Simulation summary

Formula, Symmetry, Theory, Remark, Alloy formation enthalpy from the R-3m parent compounds NaCoO2 and NaInO2 [meV atom⁻¹]
monoclinic sodium indium cobalt oxide (Na3InCo2O6), C2/m, HSE06, doubtful: it includes the strain energy of another functional's geometry, 63.26